{"formula": "H-precovered GaN(0001), reaction site excepted", "case": "reaction SiH3* + H* → SiH4(g) (recombinative desorption) at two neighbouring top atoms (Ga-SiH3 and Ga-H), H on 3 of every 4 surface atoms, 1.05 nm² slab cell", "xc": "RPBE//r2SCAN+rVV10", "remark": "r2SCAN+rVV10 missed its lab check on barriers; a higher saddle may lie on the way; the saddle covers only a later part of the step; the saddle covers only part of the step; the surface rearranged as it relaxed", "reverse barrier (from the adsorbed products) [eV]": 0.34}
{"formula": "(101) surface of α-cristobalite SiO2 with 4.9 Q³ silanols per nm²", "case": "reaction Zr-O-H* + InMe3 → Zr-O-InMe2* + CH4 (next cycle's ligand exchange; following O-H* + ZrCl4 → O-ZrCl3* + HCl and then O-ZrCl3* + H2O → O-ZrCl2(OH)* + HCl and then O-ZrCl2(OH)* + H2O → O-ZrCl(OH)2* + HCl and then O-ZrCl(OH)2* + H2O → O-Zr(OH)3* + HCl; the grafted Zr is bonded to one O and one OH of the surface), 1.63 nm² supercell", "xc": "r2SCAN+rVV10", "remark": "this method missed its lab check on barriers; other bonds change too", "reverse barrier (from the adsorbed products) [eV]": 1.50}